Computed values

Crystal, System, Functional, Remark, ¹⁷O quadrupolar coupling constant C_Q [MHz]
amorphous In-Ga-Zn-O (In:Ga:Zn = 3:2:1), "O atom (bonded to 2 In, 1 Ga and 1 Zn at 1.86 to 2.44 Å), melt-quench model no. 2, without defects", LAK on r2SCAN geometries, such values missed their lab check; a learned potential made the glass, -3.46